Calculated properties

Ruddlesden-Popper K3Mn2F7 by DFT-r2SCAN → calculated density 3.19 g/cm^3, formation energy with respect to competing phases -1 meV atom⁻¹, atomisation energy per atom 4.25 eV/atom
Na3(BF4)I2 (I-42m, #121) by DFT-PBE → calculated density 2.99 g/cm^3, formation energy with respect to competing phases 31 meV atom⁻¹, atomisation energy per atom 3.93 eV/atom
KAuSe (Cmcm, #63) by r2SCAN+rVV10 → calculated density 6.11 g/cm^3, formation energy with respect to competing phases -28 meV atom⁻¹, atomisation energy per atom 3.28 eV/atom
Ti6CoRh (Pm-3, #200) by DFT-PBE → calculated density 6.06 g/cm^3, formation energy with respect to competing phases 67 meV atom⁻¹, atomisation energy per atom 5.58 eV/atom, electronic DOS g(EF) 1.58 per eV per atom
Sc2Zr3CSb3 (P63/mcm, #193) by DFT-r2SCAN → calculated density 6.88 g/cm^3, atomisation energy per atom 5.42 eV/atom, electronic DOS g(EF) 0.423 per eV per atom
rubidium germanium tribromide (Pna21, #33) by r2SCAN+rVV10 → calculated density 3.90 g/cm^3, formation energy with respect to competing phases -5 meV atom⁻¹, atomisation energy per atom 3.05 eV/atom
Ni2MnF6 (P-421m, #113) by r2SCAN+U → calculated density 4.47 g/cm^3, formation energy with respect to competing phases 5 meV atom⁻¹
Zn3Fe9O16 (P-4m2) by r2SCAN+U → calculated density 5.24 g/cm^3, formation energy with respect to competing phases 4 meV atom⁻¹
Cs4BSe2I3 (C2/m, #12), spin polarisation off by DFT-r2SCAN → calculated density 4.06 g/cm^3, atomisation energy per atom 3.12 eV/atom
Li2MnTeO6 (R3) by DFT-PBE → calculated density 4.99 g/cm^3, formation energy with respect to competing phases 58 meV atom⁻¹, atomisation energy per atom 4.34 eV/atom
Co5Be2B (I4/mmm, #139) by DFT-r2SCAN → calculated density 7.54 g/cm^3, atomisation energy per atom 4.69 eV/atom, electronic DOS g(EF) 0.30 per eV per atom
barium manganese carbonate (R-3, #148) by r2SCAN+U → calculated density 3.99 g/cm^3, formation energy with respect to competing phases 15 meV atom⁻¹
Ba2Ni5Ge4 (C2/m, #12) by DFT-r2SCAN → calculated density 6.76 g/cm^3, formation energy with respect to competing phases 2 meV atom⁻¹, atomisation energy per atom 4.37 eV/atom, electronic DOS g(EF) 0.60 per eV per atom
BOF (P21) by r2SCAN+D4 → calculated density 2.21 g/cm^3
BaHgO2 (P63/mmc, #194) by r2SCAN+rVV10 → calculated density 6.57 g/cm^3, formation energy with respect to competing phases -127 meV atom⁻¹, atomisation energy per atom 3.96 eV/atom
Sc6AlSnB2 (Fm-3m) by DFT-PBE → calculated density 3.61 g/cm^3, formation energy with respect to competing phases 82 meV atom⁻¹, atomisation energy per atom 4.84 eV/atom, electronic DOS g(EF) 0.51 per eV per atom
Co3GeSi2 (P21, #4) by DFT-r2SCAN → calculated density 7.68 g/cm^3, formation energy with respect to competing phases 43 meV atom⁻¹, atomisation energy per atom 4.88 eV/atom, electronic DOS g(EF) 0.18 per eV per atom
K3CuO2 (I4/mmm, #139) by DFT-r2SCAN → calculated density 2.79 g/cm^3, formation energy with respect to competing phases 37 meV atom⁻¹, atomisation energy per atom 3.18 eV/atom
NaTl2VCl6 (C2/m, #12) by r2SCAN+U → calculated density 4.03 g/cm^3, formation energy with respect to competing phases -8 meV atom⁻¹
beta-lithium alanate by DFT-r2SCAN → calculated density 1.18 g/cm^3, formation energy with respect to competing phases 27 meV atom⁻¹, atomisation energy per atom 2.61 eV/atom; vs expt.: LiAlH4 (P21/c): cohesive energy 1472.7 kJ/mol (298 K); LiAlH4 (monoclinic, P21/c): density 0.917 g/cm³
Cs2KPd3Tl4 (R3m) by DFT-r2SCAN → calculated density 5.81 g/cm^3, atomisation energy per atom 2.45 eV/atom, electronic DOS g(EF) 0.92 per eV per atom
MnRhSi (Ima2, #46) by DFT-r2SCAN → calculated density 7.49 g/cm^3, formation energy with respect to competing phases -82 meV atom⁻¹, atomisation energy per atom 5.17 eV/atom, electronic DOS g(EF) 0.29 per eV per atom
LiMoF6 (P-1, #2) by r2SCAN+U → calculated density 3.53 g/cm^3, formation energy with respect to competing phases -26 meV atom⁻¹
Li2ZnIn2S5 (P-1, #2) by DFT (LDA) → calculated density 4.54 g/cm^3